α-cristobalite SiO2(101) with a single-silanol density of 4.9 nm⁻², band of the rock of CH3 bonded to N (mixed with the antisymmetric N-C stretch of CH3 bonded to N; torsion of OH bonded to Si; the 2nd highest in wavenumber of 3 such; 9 modes per cell) at the reacting site after the step Hf-O-H* + Hf(NMe2)4 → Hf-O-Hf(NMe2)3* + HNMe2 (earlier: HfCl4 binds at O-H and loses Cl as HCl, then H2O replaces the grafted group's Cl with OH, releasing HCl (three times)), simulation cell of 1.6 nm² | rev-vdW-DF2 (remark: such values missed their lab check in r2SCAN+rVV10; the product may have lower forms) | intensity-weighted mean harmonic frequency: 1106 cm^-1